Computed values

| Formula | Symmetry | Case | Functional | Remark | Result |
|---|---|---|---|---|---|
| Zr3Ti5Si8 | Pmm2 | - | r²SCAN | - | electronic DOS in a window of about ±0.4 eV centered on the Fermi energy 0.521 states/eV per atom |
| TaVSi4 | P2, monoclinic | +3% (001) biaxial strain, out-of-plane dimension fixed | LDA | - | electronic DOS in a window of about ±0.4 eV centered on the Fermi energy 0.412 states/eV per atom; mean biaxial stress (tension positive) 13.40 GPa |
| LaIr3 | R-3m, rhombohedral | ε = +3% along [1-100], all other strain components zero | PBEsol | doubtful: the cells may differ in a second way, such as a distortion that only some of them made, so their differences needn't come from the stated change | electronic DOS in a window of about ±0.4 eV centered on the Fermi energy 0.907 states/eV per atom; E(ε) − E(0) 13.49 meV/atom; σ (uniaxial, tension positive) 8.258 GPa |
| Hf3W3C5 | Cm, monoclinic | +1.5% (001) biaxial strain, out-of-plane dimension fixed | PBE | - | electronic DOS in a window of about ±0.4 eV centered on the Fermi energy 0.371 states/eV per atom |
| Si8C7Ge | Pm, monoclinic | biaxially strained by +1% in the (001) plane | PBEsol | - | electronic DOS in a window of about ±0.4 eV centered on the Fermi energy 0.085 states/eV per atom |
| PdRuNi2Ge2Si2 | Pm, monoclinic | - | r²SCAN | - | electronic DOS in a window of about ±0.4 eV centered on the Fermi energy 0.264 states/eV per atom |
| W2Co2CS | Pmn2_1, orthorhombic | under uniaxial strain of +1% in the [010] direction | PW91 | - | electronic DOS in a window of about ±0.4 eV centered on the Fermi energy 0.617 states/eV per atom |
| RuCo4Si10 | C2/m, monoclinic | - | r²SCAN | - | electronic DOS in a window of about ±0.4 eV centered on the Fermi energy 0.294 states/eV per atom |
| IrNi2GeSi2 | Pm, monoclinic | - | PBEsol | - | electronic DOS in a window of about ±0.4 eV centered on the Fermi energy 0.208 states/eV per atom |
| Ti4PtNi3Si4 | Pm | +2.4% biaxial strain in the (001) plane | PBEsol | doubtful: the average over energy may be far from the value at the Fermi level itself, and can even change the other way | electronic DOS in a window of about ±0.4 eV centered on the Fermi energy 0.555 states/eV per atom |
| SnReS3Se | P3m1, trigonal | biaxially strained by +1.5% in the (0001) plane | optB88-vdW | - | electronic DOS in a window of about ±0.4 eV centered on the Fermi energy 0.398 states/eV per atom; E(ε) − E(0) 5.457 meV/atom; mean biaxial stress (tension positive) 2.839 GPa |
| AuCuSn2 | P3m1, trigonal | - | SCAN | - | electronic DOS in a window of about ±0.4 eV centered on the Fermi energy 0.316 states/eV per atom |